Calculated properties

crystal & symmetry & method & result \\
\hline
NaAlOS & Pmc2$_1$ & r2SCAN & field gradient Vzz (S) -5.64 ×10²¹ V/m²; field gradient's asymmetry (S) 0.88; quadrupole coupling size (S) 9.46 MHz; highest NQR line (S) 5.31 MHz \\
Rb$_2$LiPuI$_5$ & Cmc2$_1$ & r²SCAN+U & field gradient Vzz (Li) 0.089 ×10²¹ V/m²; field gradient's asymmetry (Li) 0.45; quadrupole coupling size (Li) 0.086 MHz; highest NQR line (Li) 0.044 MHz \\